{"compound": "the gas-phase reaction AsBr3 + H2O → AsBr2(OH) + HBr", "method": "ωB97M-V//PBE0-D3(BJ)", "remark": "not checked against measurements", "reaction enthalpy at 298 K [kJ/mol]": 26.1, "Gibbs energy of reaction at 298 K and 1 bar [kJ/mol]": 24, "Gibbs energy of reaction at 500 K and 1 bar [kJ/mol]": 22, "Gibbs energy of reaction at 700 K and 1 bar [kJ/mol]": 20}